Calculated properties

| formula | symmetry | method | result |
|---|---|---|---|
| InPt4 | I4/m, #87 | GGA-PBEsol | elastic modulus C33 289.4 GPa; elastic modulus C44 61.16 GPa; Hill-averaged Poisson ratio 0.394; longitudinal sound speed in the polycrystalline material 4.027 km/s; transverse elastic wave velocity in the polycrystal 1.683 km/s; Debye temperature from elastic wave velocities 225.7 K |
| MgY2Pd3 | P4/mmm | r2SCAN meta-GGA | elastic modulus C33 154.4 GPa; elastic modulus C44 34.84 GPa; Hill-averaged Poisson ratio 0.334; longitudinal sound speed in the polycrystalline material 4.430 km/s; transverse elastic wave velocity in the polycrystal 2.210 km/s; Debye temperature from elastic wave velocities 273.6 K |
| Cr7Mo6 | R-3m, #166 | r2SCAN meta-GGA | elastic modulus C33 431.0 GPa; elastic modulus C44 67.50 GPa; Hill-averaged Poisson ratio 0.372; longitudinal sound speed in the polycrystalline material 6.482 km/s; transverse elastic wave velocity in the polycrystal 2.930 km/s; Debye temperature from elastic wave velocities 413.5 K |
| Hf3Ru2Ga | P4/mmm | r2SCAN meta-GGA | elastic modulus C33 197.1 GPa; elastic modulus C44 74.08 GPa; Hill-averaged Poisson ratio 0.342; longitudinal sound speed in the polycrystalline material 4.399 km/s; transverse elastic wave velocity in the polycrystal 2.158 km/s; Debye temperature from elastic wave velocities 279.0 K |
| SrMgPdGe2 | I-4m2 | GGA-PBEsol | elastic modulus C33 140.2 GPa; elastic modulus C44 49.55 GPa; Hill-averaged Poisson ratio 0.253; longitudinal sound speed in the polycrystalline material 4.680 km/s; transverse elastic wave velocity in the polycrystal 2.690 km/s; Debye temperature from elastic wave velocities 326.0 K |
| Ge3Si4Sn5 | P3m1, #156 | DFT-LDA | elastic modulus C33 144.2 GPa; elastic modulus C44 31.41 GPa; Hill-averaged Poisson ratio 0.271; Vickers hardness HV from an empirical formula 5.106 GPa |
| GeLa2Ni2Si | P-6m2, #187 | GGA-PBEsol | elastic modulus C33 126.6 GPa; elastic modulus C44 32.37 GPa; Hill-averaged Poisson ratio 0.366; longitudinal sound speed in the polycrystalline material 4.464 km/s; transverse elastic wave velocity in the polycrystal 2.054 km/s; Debye temperature from elastic wave velocities 253.0 K |
| Ni2PtSn4 | R-3m, #166 | GGA-PBEsol | elastic modulus C33 210.6 GPa; elastic modulus C44 63.06 GPa; Hill-averaged Poisson ratio 0.308; longitudinal sound speed in the polycrystalline material 4.349 km/s; transverse elastic wave velocity in the polycrystal 2.291 km/s; Debye temperature from elastic wave velocities 286.6 K |
| Bi2GaZr6 | P-62m, #189 | r2SCAN meta-GGA | elastic modulus C33 142.9 GPa; elastic modulus C44 63.64 GPa; Hill-averaged Poisson ratio 0.281; longitudinal sound speed in the polycrystalline material 4.654 km/s; transverse elastic wave velocity in the polycrystal 2.567 km/s; Debye temperature from elastic wave velocities 300.1 K |
| Fe2P-type GePt2 | - | GGA-PBEsol | elastic modulus C33 217.7 GPa; elastic modulus C44 79.74 GPa; Hill-averaged Poisson ratio 0.406; longitudinal sound speed in the polycrystalline material 3.945 km/s; transverse elastic wave velocity in the polycrystal 1.570 km/s; Debye temperature from elastic wave velocities 213.7 K |
| HfTe | P4/nmm, #129 | rev-vdW-DF2 | elastic modulus C33 38.06 GPa; elastic modulus C44 28.04 GPa; Hill-averaged Poisson ratio 0.224 |
| Ir2In3 | P-3m1 | GGA-PBEsol | elastic modulus C33 280.0 GPa; elastic modulus C44 48.90 GPa; Hill-averaged Poisson ratio 0.341; longitudinal sound speed in the polycrystalline material 4.200 km/s; transverse elastic wave velocity in the polycrystal 2.065 km/s; Debye temperature from elastic wave velocities 257.9 K |
| AgAl2CuTe4 | I-42m, #121 | GGA-PBEsol | elastic modulus C33 71.60 GPa; elastic modulus C44 27.56 GPa; Hill-averaged Poisson ratio 0.332; longitudinal sound speed in the polycrystalline material 3.892 km/s; transverse elastic wave velocity in the polycrystal 1.953 km/s; Debye temperature from elastic wave velocities 213.9 K |
| As2BaLaNi2 | P-3m1, #164 | GGA-PBEsol | elastic modulus C33 122.6 GPa; elastic modulus C44 38.70 GPa; Hill-averaged Poisson ratio 0.301; longitudinal sound speed in the polycrystalline material 4.410 km/s; transverse elastic wave velocity in the polycrystal 2.352 km/s; Debye temperature from elastic wave velocities 281.4 K |
| BaCuS2 | P4/mmm, #123 | GGA-PBEsol | elastic modulus C33 88.40 GPa; elastic modulus C44 30.32 GPa; Hill-averaged Poisson ratio 0.296; longitudinal sound speed in the polycrystalline material 4.550 km/s; transverse elastic wave velocity in the polycrystal 2.449 km/s; Debye temperature from elastic wave velocities 285.4 K |
| LaYMg5Cd | P4/mmm | HSE06 hybrid DFT | elastic modulus C33 60.98 GPa; elastic modulus C44 38.68 GPa; highest Γ-point phonon frequency of the simulation cell 241.0 cm^-1; mixing energy relative to LaYCd6 and LaYMg6 in the P4/mmm structure 7.206 meV per atom; Hill-averaged Poisson ratio 0.235; longitudinal sound speed in the polycrystalline material 4.482 km/s |
| AuCCoLa2 | P4/mmm, #123 | GGA-PBEsol | elastic modulus C33 289.8 GPa; elastic modulus C44 23.68 GPa; Hill-averaged Poisson ratio 0.325; longitudinal sound speed in the polycrystalline material 4.219 km/s; transverse elastic wave velocity in the polycrystal 2.147 km/s; Debye temperature from elastic wave velocities 262.9 K |
| BaSn3 | I4/mmm | r2SCAN meta-GGA | elastic modulus C33 66.43 GPa; elastic modulus C44 24.38 GPa; Hill-averaged Poisson ratio 0.242; longitudinal sound speed in the polycrystalline material 3.298 km/s; transverse elastic wave velocity in the polycrystal 1.925 km/s; Debye temperature from elastic wave velocities 200.7 K |
| W2Cr2CN3 | P-6m2 | GGA-PBEsol | elastic modulus C33 841.3 GPa; elastic modulus C44 180.4 GPa; Hill-averaged Poisson ratio 0.248 |
| ZrTiCu | P4/nmm | GGA-PBEsol | elastic modulus C33 212.3 GPa; elastic modulus C44 47.77 GPa; Hill-averaged Poisson ratio 0.343; longitudinal sound speed in the polycrystalline material 5.157 km/s; transverse elastic wave velocity in the polycrystal 2.521 km/s; Debye temperature from elastic wave velocities 329.2 K |
| Au3CuMg4 | R-3m, #166 | GGA-PBEsol | elastic modulus C33 164.9 GPa; elastic modulus C44 28.32 GPa; Hill-averaged Poisson ratio 0.340; longitudinal sound speed in the polycrystalline material 3.748 km/s; transverse elastic wave velocity in the polycrystal 1.847 km/s; Debye temperature from elastic wave velocities 241.2 K |
| CdPd3 | P6_3/mmc, #194 | GGA-PBEsol | elastic modulus C33 270.0 GPa; elastic modulus C44 36.96 GPa; Hill-averaged Poisson ratio 0.380; longitudinal sound speed in the polycrystalline material 4.401 km/s; transverse elastic wave velocity in the polycrystal 1.934 km/s; Debye temperature from elastic wave velocities 260.6 K |
| Al3CoTa2 | P6_3/mmc, #194 | GGA-PBEsol | elastic modulus C33 337.3 GPa; elastic modulus C44 126.0 GPa; Hill-averaged Poisson ratio 0.233; longitudinal sound speed in the polycrystalline material 5.958 km/s; transverse elastic wave velocity in the polycrystal 3.516 km/s; Debye temperature from elastic wave velocities 477.1 K |
| CHfMoN | P31m, #157 | GGA-PBEsol | elastic modulus C33 546.1 GPa; elastic modulus C44 131.2 GPa; Hill-averaged Poisson ratio 0.307 |
| Ag2CuSbTe4 | I-42m, #121 | GGA-PBEsol | elastic modulus C33 60.51 GPa; elastic modulus C44 18.00 GPa; Hill-averaged Poisson ratio 0.400; longitudinal sound speed in the polycrystalline material 3.234 km/s; transverse elastic wave velocity in the polycrystal 1.322 km/s; Debye temperature from elastic wave velocities 142.9 K |
| Fe4RuTi5 | P4/mmm, #123 | r2SCAN meta-GGA | elastic modulus C33 432.2 GPa; elastic modulus C44 91.82 GPa; Hill-averaged Poisson ratio 0.267; longitudinal sound speed in the polycrystalline material 7.134 km/s; transverse elastic wave velocity in the polycrystal 4.022 km/s; Debye temperature from elastic wave velocities 565.7 K |
| RbYTl2I6 | R3 | r2SCAN meta-GGA | elastic modulus C33 11.64 GPa; elastic modulus C44 4.90 GPa; Hill-averaged Poisson ratio 0.393; longitudinal sound speed in the polycrystalline material 1.833 km/s; transverse elastic wave velocity in the polycrystal 0.770 km/s; Debye temperature from elastic wave velocities 70.93 K |
| Hf2MnRh | P4/mmm, #123 | GGA-PBEsol | elastic modulus C33 335.1 GPa; elastic modulus C44 66.36 GPa; Hill-averaged Poisson ratio 0.316; longitudinal sound speed in the polycrystalline material 4.720 km/s; transverse elastic wave velocity in the polycrystal 2.450 km/s; Debye temperature from elastic wave velocities 324.7 K |
| Mo4Nb3 | R-3, #148 | GGA-PBEsol | elastic modulus C33 336.8 GPa; elastic modulus C44 116.9 GPa; Hill-averaged Poisson ratio 0.324 |
| Ir2Ta | I4_1/amd, #141 | GGA-PBEsol | elastic modulus C33 516.9 GPa; elastic modulus C44 155.4 GPa; Hill-averaged Poisson ratio 0.294; longitudinal sound speed in the polycrystalline material 5.101 km/s; transverse elastic wave velocity in the polycrystal 2.755 km/s; Debye temperature from elastic wave velocities 371.0 K |
| AlTi5Zn2 | I4/mmm, #139 | GGA-PBEsol | elastic modulus C33 162.7 GPa; elastic modulus C44 97.87 GPa; Hill-averaged Poisson ratio 0.290; longitudinal sound speed in the polycrystalline material 6.112 km/s; transverse elastic wave velocity in the polycrystal 3.326 km/s; Debye temperature from elastic wave velocities 443.3 K |
| Co4TaW | P6_3mc, #186 | GGA-PBEsol | elastic modulus C33 518.5 GPa; elastic modulus C44 100.8 GPa; Hill-averaged Poisson ratio 0.304; longitudinal sound speed in the polycrystalline material 5.840 km/s; transverse elastic wave velocity in the polycrystal 3.100 km/s; Debye temperature from elastic wave velocities 451.7 K |